Simulation summary

Crystal; Symmetry; Method; Result; experiment
LaSb; P4/mmm; RPA@r²SCAN; formation energy per atom -1.1 eV per atom; LaSb (NaCl type, Fm-3m): formation enthalpy -1.54 eV/atom
Pb2Hg2ZnSe5; I-4m2; hybrid DFT (HSE06); theoretical E_gap 1.2 eV; -